N impurity at the bcc-Mo Σ11(332)[11̄0] STGB, one solute atom per 0.93 nm²
functional: PBEsol
remark: only its sign in r2SCAN was checked against measurements
ΔW_sep per solute atom (Rice-Wang), solute at the most stable site of either fracture surface, negative for embrittlement: -0.08 eV

amorphous In-Ga-Zn-O (In:Ga:Zn = 1:3:2), O atom (neighbours Ga at 1.85 Å (which has 4 O), Ga at 1.94 Å (4 O), Ga at 1.98 Å (4 O); 2.43 Å from the defect) at an O vacancy (charge +2; the missing O was bonded to 2 In and 1 Ga; nearest metals Ga at 2.0 Å, Ga at 2.4 Å, In at 2.4 Å, In at 3.0 Å and Ga at 3.0 Å)
functional: r2SCAN
remark: not checked against measurements; a learned potential made the glass; includes a lasting rearrangement of the glass; without the cell's charged background, about 0.2 eV higher per unit of positive charge; with the core hole its sign may differ
initial-state O 1s binding energy relative to the average for oxygen in the defect-free film: 0.97 eV
O 1s binding energy shift in the initial-state approximation, relative to the same atom without the defect: 0.87 eV

rearranged form of amorphous SiO2 with F, one impact of a neutral 50 eV Ar atom, incident along the normal, aimed at a point 0.1 Å from the middle of the widest gap between the top atoms, on a line that passes 1.84 Å from F 0.5 Å below the top and 1.56 Å from O 1.2 Å below the top, slab at 0 K, depths below the host's highest atom, negative above it
functional: r2SCAN molecular dynamics
remark: one trajectory, not a mean; a learned potential made the glass
depth of the incident particle at 27.2 fs: 1.69 angstrom
depth of the incident particle at 31.9 fs: 2.30 angstrom
depth of the incident particle at 41.7 fs: 3.35 angstrom
depth of the incident particle at 43.1 fs: 3.46 angstrom
depth of the incident particle at 72.7 fs: 5.09 angstrom
depth of the incident particle at 138.9 fs: 6.60 angstrom

alpha-antimony telluride, Sb-site Ta (TaSb), with the pure elements as reservoirs
functional: HSE06
remark: an unsure finite-size correction; a hybrid suits this metal reservoir poorly; not checked against measurements
formation energy (E_F = E_g/2): 0.01 eV
equilibrium charge state for a mid-gap Fermi level: 2 e
formation energy in the +2 charge state with the Fermi level at the valence band maximum: -0.42 eV
formation energy in the +1 charge state with the Fermi level at the valence band maximum: -0.17 eV
formation energy in the 0 charge state with the Fermi level at the valence band maximum: 0.21 eV